DFT results

| Crystal | Case | Functional | Remark | Bader charge of the adsorbate [e] |
|---|---|---|---|---|
| a-HfO2 (6.7 OH/nm²) | tetrakis(tert-butoxo)hafnium adsorbed on a full inhibitor layer of ethanol (bound by EtOH + OH* → C2H5O* + H2O; 5.9 per nm²), less one molecule per cell,, A = 1.19 nm² per cell | r2SCAN+rVV10 | crowded by its periodic images; one patch of a glass that a learned potential made | 0.01 |